Computed values

BaSnO$_{3}$(110) (Pm$\bar{3}$m) covered by K$_{3}$AuO(110) (Pm$\bar{3}$m); r²SCAN+rVV10 with HSE06 band edges; valence band lineup (K$_{3}$AuO measured from BaSnO$_{3}$) 2.33 eV; conduction band lineup (K$_{3}$AuO measured from BaSnO$_{3}$) 1.15 eV
F-43m GaAs(110) on R-3m SrCN2(01-12), fit 2; r²SCAN+rVV10 with HSE06 band edges; valence band lineup (GaAs measured from SrCN$_{2}$) 1.95 eV; conduction band lineup (GaAs measured from SrCN$_{2}$) -1.15 eV
CaPtO$_{3}$(110) (Cmcm) covered by CdSe(110) (F$\bar{4}$3m); r²SCAN+rVV10 with HSE06 band edges; valence band lineup (CdSe measured from CaPtO$_{3}$) -0.372 eV; conduction band lineup (CdSe measured from CaPtO$_{3}$) -2.09 eV
TaON(100) (P2$_{1}$/c) covered by CaCd$_{2}$P$_{2}$(0001) (P$\bar{3}$m1); r²SCAN+rVV10 with HSE06 band edges; valence band lineup (CaCd$_{2}$P$_{2}$ measured from TaON) 2.63 eV; conduction band lineup (CaCd$_{2}$P$_{2}$ measured from TaON) 1.17 eV
BaZrO$_{3}$(100) (Pm$\bar{3}$m) covered by GeO$_{2}$(100) (P4$_{2}$/mnm); r²SCAN+rVV10 with HSE06 band edges; valence band lineup (GeO$_{2}$ measured from BaZrO$_{3}$) -0.147 eV; conduction band lineup (GeO$_{2}$ measured from BaZrO$_{3}$) -1.08 eV
Si(100) (Fd$\bar{3}$m) covered by Cu$_{3}$TaS$_{4}$(100) (P$\bar{4}$3m); r²SCAN+rVV10 with HSE06 band edges; valence band lineup (Cu$_{3}$TaS$_{4}$ measured from Si) -1.21 eV; conduction band lineup (Cu$_{3}$TaS$_{4}$ measured from Si) 0.523 eV
AlNbO$_{4}$(20$\bar{1}$) (C2/m) covered by Ta$_{2}$O$_{5}$(100) (C2/c); r²SCAN+rVV10 with HSE06 band edges; valence band lineup (Ta$_{2}$O$_{5}$ measured from AlNbO$_{4}$) -0.963 eV; conduction band lineup (Ta$_{2}$O$_{5}$ measured from AlNbO$_{4}$) -1.39 eV
Fm-3m SrS(100) on Pnma SrIn2O4(001); r²SCAN+rVV10 with HSE06 band edges; valence band lineup (SrS measured from SrIn$_{2}$O$_{4}$) 1.01 eV; conduction band lineup (SrS measured from SrIn$_{2}$O$_{4}$) 0.940 eV
ZnSiN$_{2}$(010) (Pna2$_{1}$) covered by Ca$_{2}$V$_{2}$O$_{7}$(101) (P$\bar{1}$); r²SCAN+rVV10 with HSE06 band edges; valence band lineup (Ca$_{2}$V$_{2}$O$_{7}$ measured from ZnSiN$_{2}$) -0.684 eV; conduction band lineup (Ca$_{2}$V$_{2}$O$_{7}$ measured from ZnSiN$_{2}$) -1.05 eV
R-3 Ba2BiSbO6(11-20) on F-43m InP(110); r²SCAN+rVV10 with HSE06 band edges; valence band lineup (Ba$_{2}$BiSbO$_{6}$ measured from InP) -0.915 eV; conduction band lineup (Ba$_{2}$BiSbO$_{6}$ measured from InP) 0.404 eV
CdAs$_{2}$O$_{6}$(10$\bar{1}$0) (P$\bar{3}$1m) covered by HgCdTe$_{2}$(100) (P$\bar{4}$m2) [zincblende (110)]; r²SCAN+rVV10 with HSE06 band edges; valence band lineup (HgCdTe$_{2}$ measured from CdAs$_{2}$O$_{6}$) 3.61 eV; conduction band lineup (HgCdTe$_{2}$ measured from CdAs$_{2}$O$_{6}$) -0.175 eV
LuN(100) (Fm$\bar{3}$m) covered by BiGaO$_{3}$(001) (Pcca); r²SCAN+rVV10 with HSE06 band edges; valence band lineup (BiGaO$_{3}$ measured from LuN) -2.01 eV; conduction band lineup (BiGaO$_{3}$ measured from LuN) -0.130 eV
SnO$_{2}$(100) (P4$_{2}$/mnm) covered by KMgF$_{3}$(110) (Pm$\bar{3}$m); r²SCAN+rVV10 with HSE06 band edges; valence band lineup (KMgF$_{3}$ measured from SnO$_{2}$) -2.29 eV; conduction band lineup (KMgF$_{3}$ measured from SnO$_{2}$) 4.66 eV
NiSi$_{3}$P$_{4}$(101) (I$\bar{4}$2m) covered by ScAlN$_{2}$(100) (Pmc2$_{1}$) [wurtzite (11-20)]; r²SCAN+rVV10 with HSE06 band edges; valence band lineup (ScAlN$_{2}$ measured from NiSi$_{3}$P$_{4}$) -1.32 eV; conduction band lineup (ScAlN$_{2}$ measured from NiSi$_{3}$P$_{4}$) 1.98 eV
GaSe(0001) (P$\bar{6}$m2) covered by AlF$_{3}$(10$\bar{1}$1) (R$\bar{3}$c); r²SCAN+rVV10 with HSE06 band edges; valence band lineup (AlF$_{3}$ measured from GaSe) -8.42 eV; conduction band lineup (AlF$_{3}$ measured from GaSe) 0.542 eV
BaZrN$_{2}$(001) (P4/nmm) covered by BaTiO$_{3}$(100) (P4mm); r²SCAN+rVV10 with HSE06 band edges; valence band lineup (BaTiO$_{3}$ measured from BaZrN$_{2}$) -1.12 eV; conduction band lineup (BaTiO$_{3}$ measured from BaZrN$_{2}$) 0.183 eV
F-43m CuCl(100) on C2/c BiVO4(010); r²SCAN+rVV10 with HSE06 band edges; valence band lineup (CuCl measured from BiVO$_{4}$) 1.78 eV; conduction band lineup (CuCl measured from BiVO$_{4}$) 1.01 eV
ZnGeO$_{3}$(0001) (R$\bar{3}$) covered by GaSb(111)A (F$\bar{4}$3m); r²SCAN+rVV10 with HSE06 band edges; valence band lineup (GaSb measured from ZnGeO$_{3}$) 3.91 eV; conduction band lineup (GaSb measured from ZnGeO$_{3}$) 0.0619 eV
TaON(100) (P2$_{1}$/c) covered by RbAlF$_{4}$(001) (P4/mbm); r²SCAN+rVV10 with HSE06 band edges; valence band lineup (RbAlF$_{4}$ measured from TaON) 0.599 eV; conduction band lineup (RbAlF$_{4}$ measured from TaON) 7.18 eV
P-4m2 AlInAs2(001) [zincblende (100)] on P4/nmm SmSF(001); r²SCAN+rVV10 with HSE06 band edges (remark: 4f levels left out); valence band lineup (AlInAs$_{2}$ measured from SmSF) 2.02 eV; conduction band lineup (AlInAs$_{2}$ measured from SmSF) 1.38 eV
Si(100) (Fd$\bar{3}$m) covered by Ca$_{4}$Al$_{6}$O$_{13}$(100) (I$\bar{4}$3m); r²SCAN+rVV10 with HSE06 band edges; valence band lineup (Ca$_{4}$Al$_{6}$O$_{13}$ measured from Si) -3.86 eV; conduction band lineup (Ca$_{4}$Al$_{6}$O$_{13}$ measured from Si) 0.617 eV
Ba$_{2}$ZnAs$_{2}$(110) (Ibam) covered by BeSe(110) (F$\bar{4}$3m); r²SCAN+rVV10 with HSE06 band edges; valence band lineup (BeSe measured from Ba$_{2}$ZnAs$_{2}$) -2.58 eV; conduction band lineup (BeSe measured from Ba$_{2}$ZnAs$_{2}$) -0.358 eV
Ba$_{2}$SnO$_{4}$(001) (I4/mmm) covered by SrSe(100) (Fm$\bar{3}$m); r²SCAN+rVV10 with HSE06 band edges; valence band lineup (SrSe measured from Ba$_{2}$SnO$_{4}$) 1.00 eV; conduction band lineup (SrSe measured from Ba$_{2}$SnO$_{4}$) -0.478 eV
BaTiO$_{3}$(110) (P4mm) covered by CuScO$_{2}$(11$\bar{2}$2) (P6$_{3}$/mmc), coincidence cell 2; r²SCAN+rVV10 with HSE06 band edges; valence band lineup (CuScO$_{2}$ measured from BaTiO$_{3}$) 2.39 eV; conduction band lineup (CuScO$_{2}$ measured from BaTiO$_{3}$) 2.76 eV